Task: estimate the rev-vdW-DF2 result for CH3CHCH2 on MnP-type RhSi(011), Si-terminated, in the b < a < c axis setting (remark: this method missed its lab check).
Answer: energy of adsorption (negative = exothermic) -0.96 eV and reaction energy of formation from gaseous CH4 and gaseous H2 1.87 eV

Q: What does GGA-PBEsol give for the band of the bend of OH bonded to two Al (the highest in wavenumber of 3 such; 3 modes per cell) at the reacting site before the step O-H* + SiMe3(NMe2) → O-SiMe3* + HNMe2 on hydroxyl-terminated α-Al2O3(0001) (15.3 μ-OH/nm²) (1.4 nm² surface cell) (remark: such values missed their lab check in r2SCAN+rVV10)?
A: The intensity-weighted centroid of the harmonic frequencies is 899 cm⁻¹.

Task: estimate the PBEsol on HSE06 geometries result for the vacancy–P complex (V_N–P_Si) in beta-Si3N4 (charge -1, spin 1/2, on the N site with 3 Si at a mean 1.74 Å, about C1 symmetry, nucleus: P with 3 N at 1.74 to 1.78 Å, part of the defect and with the most spin) (remark: this charge is never the stable one).
Answer: local spin population from Voronoi analysis 0.215 electrons

Task: estimate the CCSD(T)//ωB97X-D3(BJ) result for dissociative electron ionisation of isolated Se(SiH3) (products: Se⁺, SiH3, 2 e⁻) (remark: not checked against measurements).
Answer: 0 K thermochemical limit for the reaction 12.68 eV

Q: What does r2SCAN+rVV10 on rev-vdW-DF2 geometries give for an ordered monolayer of the carboxylic acid C3H6O2 (R-COOH → RCOO* + ½ H2, R = ethyl) on pristine (110) facet of W (remark: this kind of calculation missed its lab check; at one density or more, a carboxylate has bent over, and binds through its carbon too)?
A: The most favourable monolayer density in terms of energy per molecule (of 3.54, 4.04 and 4.72) is 4.72 molecules/nm².

Q: What does HSE06 on r2SCAN geometries give for a Zn atom (bonded to 4 O and 1 H; to 5 O without the defect; 2.18 Å from the defect) at an O vacancy holding two H (charge 0; as two H on metals; the missing O was bonded to 1 In, 1 Ga and 1 Zn; nearest metals Ga at 1.9 Å, Zn at 2.3 Å, In at 2.5 Å, Ga at 2.8 Å and Ga at 3.1 Å) in amorphous form of InGaZnO4 (remark: such values missed their lab check; a learned potential made the glass; includes a lasting rearrangement of the glass)?
A: The zinc-67 quadrupolar coupling C_Q is -31.0 MHz.

Q: What does r2SCAN-D4//ωB97X-D3(BJ) give for the gas-phase reaction between Al(CH3)3 and OH yielding Al(CH2)(CH3)2 and H2O by abstraction?
A: The heat of reaction ΔH at 298 K is -84.3 kJ mol⁻¹.

Task: estimate the r2SCAN meta-GGA result for migration of the F interstitial in Ru (P63/mmc, No. 194) (highest saddle point along the three-dimensional migration path, F with 3 Ru in its first coordination shell).
Answer: net Bader charge of fluorine -0.72 e and QTAIM atomic basin volume of F 6.8 Å^3

Task: estimate the a collision-limit estimate on CCSD(T)//PBE0-D3(BJ) result for the gas-phase reaction Hf(OH)2 → Hf(OH) + OH (remark: not checked against measurements; spin-orbit coupling is treated only roughly).
Answer: log10 of an upper bound on the high-pressure rate constant in s⁻¹ at 200 °C -44.7, log10 of an upper bound on the high-pressure rate constant in s⁻¹ at 300 °C -33.8 and log10 of an upper bound on the high-pressure rate constant in s⁻¹ at 400 °C -26.2

Task: estimate the HSE06-D3(BJ)//r2SCAN+rVV10 result for the reaction [C2H3O2]* + MoCl5 → Cl* + [C2H3O2]MoCl4 at a full inhibitor layer of acetic acid (bound by AcOH + OH* → C2H3O2* + H2O; 0.7 per nm²) on methyl-terminated amorphous SiO2 with residual OH (2.8 Si-CH3 and 1.4 OH per nm²), a model of SiOCH (surface cell area 1.45 nm²) (remark: not checked against measurements; from a constrained structure, not a true saddle; one patch of a glass that a learned potential made; the slab may have a lower form).
Answer: apparent barrier (transition state vs. separated reactants) 0.69 eV and activation barrier relative to the adsorbed state 1.35 eV

Q: What does scalar-relativistic r2SCAN give for an isolated pair of neutral Ga and As atoms (lowest electronic state found, spin-unrestricted)?
A: The difference between the numbers of majority- and minority-spin electrons at 0.6 Å is 0.00, the difference between the numbers of majority- and minority-spin electrons at 0.7 Å is 2, the difference between the numbers of majority- and minority-spin electrons at 0.8 Å is 0.00, the difference between the numbers of majority- and minority-spin electrons at 0.9 Å is 0.00, the difference between the numbers of majority- and minority-spin electrons at 1 Å is 0.00 and the difference between the numbers of majority- and minority-spin electrons at 1.1 Å is 0.00.

Task: estimate the optB88-vdW//rev-vdW-DF2 result for the reaction of adsorbed Ta(NH)F4 with adsorbed H to form adsorbed Ta(NH)F3 and HF on the N-terminated (10-11) surface of ε-TaN (remark: the same calculation in rev-vdW-DF2 missed its lab check; only an estimate, as no saddle converged; a reactant or product has no intact minimum).
Answer: activation barrier with respect to the separately adsorbed reactants 2.60 eV

Q: What does PBEsol on r2SCAN+rVV10 geometries give for a free-standing (111) film of 5 cation layers cut from cubic (Fm-3m) HfO2 (at +1.5% biaxial strain, bare, held to its symmetry) (remark: not checked against measurements)?
A: The relative energy of the identically strained bulk counterpart (unstrained monoclinic P21/c bulk taken as zero) is 217.3 meV per cation.

Q: What does r2SCAN meta-GGA give for layered hexagonal GaN with buckling suppressed by constraint (epitaxially strained to the (0001) plane of the wurtzite phase at +2% biaxial strain) (remark: not checked against measurements)?
A: The lattice constant a is 3.247 Å and the c-axis length is 4.901 Å.

Q: What does r2SCAN+rVV10 on rev-vdW-DF2 geometries give for an ordered monolayer of the thiol C8H18S (R-SH → RS* + ½ H2, R = octyl) on bare Ir(111) (3.93 molecules per nm², 1 per cell) (remark: not checked against measurements; a thicker slab probably binds a little more strongly)?
A: The per-molecule reaction energy ΔE_r (from the uncoated surface and gaseous reactant, ΔE_r < 0 favorable) is -2.55 eV.

Q: What does r2SCAN+rVV10 give for a freestanding ZrO2 membrane with (001) faces and 8 cation layers, derived from the tetragonal P42/nmc polymorph (3.6 x 3.6 x 5.2 Å reference cell for hkl, uncovered surfaces) (remark: not checked against measurements)?
A: The ECN of cation layer 1 from each surface, averaged over the two sides is 4.6, the ECN of cation layer 2 from each surface, averaged over the two sides is 5.8, the ECN of cation layer 3 from each surface, averaged over the two sides is 6.3 and the ECN of cation layer 4 from each surface, averaged over the two sides is 6.5.